reaction Nb(CH3O)5(g) + 2 SiCl4(g) → NbSi2(s) + 5 CO(g) + 7/2 H2(g) + 8 HCl(g) | ωB97M(2) with measured sublimation enthalpies and rev-vdW-DF2's formation energy of the solid (remark: the same calculation in ωB97M-V missed its lab check) | heat of reaction at 298 K (ΔH) 12.04 eV
gaseous PO2Cl⁻, doublet, anion of: chlorodioxophosphorus | ωB97X-D3(BJ) | harmonic vibrational wavenumber (mode 1 of 6, in increasing order) 244 1/cm | harmonic vibrational wavenumber (mode 2 of 6, in increasing order) 264 1/cm | harmonic vibrational wavenumber (mode 3 of 6, in increasing order) 435 1/cm | harmonic vibrational wavenumber (mode 4 of 6, in increasing order) 460 1/cm | harmonic vibrational wavenumber (mode 5 of 6, in increasing order) 1081 1/cm | harmonic vibrational wavenumber (mode 6 of 6, in increasing order) 1287 1/cm
gaseous BH3(PH3) | PBE0-D3(BJ) | B-H bond length (central atom to ligand) 1.208 angstrom | B-P bond length (central atom to ligand) 1.911 angstrom | IAO atomic charge at the B centre -0.69 e | Q_Bader of the central B 1.67 e
an isolated pair of neutral Cl and Mn atoms, lowest electronic state found, relative to the separate atoms | scalar-relativistic PBE0 (remark: not checked against measurements) | V(r = 0.2 Å) 8140.3 eV | V(r = 0.25 Å) 5154.9 eV | V(r = 0.3 Å) 3374.3 eV | V(r = 0.35 Å) 2295.6 eV | V(r = 0.4 Å) 1605.3 eV | V(r = 0.45 Å) 1151.0 eV
YAG (Al5Y3O12), nitrogen substituting for oxygen | HSE06 (remark: a further charge may be stable; the carriers may be the host's own; a charge may not be stable; not checked against measurements) | upper limit of the stable charge-state range 5 e
gas-phase dissociative electron attachment e⁻ + InH(OMe)2 → In(OMe)2 + H⁻ | ωB97M-V//ωB97X-D3(BJ) (remark: not checked against measurements) | thermochemical threshold at 0 K 2.16 eV
Si(100)-2×1:H, with a single H on every dimer atom, reaction Si-H* + GeCl4 → Si-GeCl3* + HCl, 1.18 nm² cell, gas at 10 Pa | transition-state theory on HSE06-D3(BJ)//r2SCAN+rVV10 (remark: r2SCAN+rVV10 missed its lab check on sticking probabilities; other bonds change too; with estimated vibrations) | base-10 logarithm of the unimolecular rate constant from the adsorbed state in s⁻¹ at 250 °C -1.9
Ru(C2H5)(ads) → Ru(CH3CH)(ads) + H(ads) on the Ru(10-11) surface | r2SCAN+rVV10//rev-vdW-DF2 (remark: this method puts whole depositions too far uphill) | ΔE_r (each adsorbed species calculated separately) -0.28 eV
SiO2(0001) α-quartz slab, initially clean with siloxane termination, following replacement of oxygen by fluorine (2.8 O nm⁻², 2 F for each), reaction O(surface) + F2(g) → 2 F(surface) + 1/2 O2(g), 1.44 nm² cell | RPBE//r2SCAN+rVV10 (remark: not checked against measurements; a rebuilt layer, which a real surface needn't reach) | mean reaction energy between zero coverage and this coverage -4.32 eV
the reaction SiI* + H* → HI* + Si* on Si-terminated Mo5Si3(110) | harmonic transition-state theory on rev-vdW-DF2 (remark: this method missed its lab check on barriers) | log10 of the forward rate constant in site⁻¹ s⁻¹ at 200 °C and unit coverages -5.8 | log10 of the forward rate constant in site⁻¹ s⁻¹ at 300 °C and unit coverages -2.4 | log10 of the forward rate constant in site⁻¹ s⁻¹ at 400 °C and unit coverages 0.0 | log₁₀(k_−1/s⁻¹), reverse step, per site with θ = 1 for each reacting adsorbate, T = 300 °C 11.0
bare W(110) surface, reaction SiH3(NSi2H6) → SiH2(NSi2H6)* + H* at a full inhibitor layer of aniline (bound by aniline → C6H6N* + ½ H2; 2.0 per nm²), 1.48 nm² cell, gas at 10 Pa | transition-state theory on rev-vdW-DF2//r2SCAN+rVV10 (remark: not checked against measurements; from a constrained structure, not a true saddle; other bonds change too; with estimated vibrations) | log10 of the rate constant of the reverse reaction in s⁻¹ at 250 °C 11.4
the gas-phase dissociative electron attachment e⁻ + Ru(EtCp)(dmpd) → Ru(dmpd)⁻ + EtCp, dmpd: 2,4-dimethylpentadienyl | ωB97M-V//ωB97X-D3(BJ) (remark: not checked against measurements) | thermochemical threshold at 0 K 4.91 eV
the reaction Al(C2H5)2(CH3)* → Al(C2H5)2* + CH3* on Al-terminated Al3Ta(110) | RPBE//rev-vdW-DF2 (remark: this method puts whole depositions too far uphill) | ΔE_r (each adsorbed species calculated separately) -0.09 eV
gas-phase dissociation SbMe → Sb + CH3 | PBE0-D3(BJ)//ωB97X-D3(BJ) (remark: not checked against measurements) | bond dissociation energy at 0 K 2.11 eV
C2H4/hydroxylated anatase TiO2(001), terminal OH density 4.7 nm⁻², coverage 0.78 per nm², intact | RPBE-D3//r2SCAN+rVV10 (remark: not checked against measurements; the real surface's reconstruction is left out) | E_ads (negative for stable adsorption) -0.41 eV
first transition structure for scission of the Si-O bond of Si(OH)3-OSi(OH)3, a molecular model of SiO2, by the F⁻ ion in water, 3 further explicit waters, etchant at 1 mol/L, associative path; at this point: Si-F forms | B3LYP-D4/C-PCM | r(Si–O_leaving) 1.634 angstrom | magnitude of the imaginary vibrational frequency 164 1/cm | interatomic distance r(Si-F) for the developing bond 2.130 angstrom | angle between the forming bond and the leaving-group bond 84 degrees